Calculated properties

Within SevenNet-0 (machine-learned potential), a neutral Ga vacancy in Cu2InGaO4 (space group C2/m) (supercell size: 32 atoms, reference: pure elements) is found to have an energy of formation of 4.93 eV.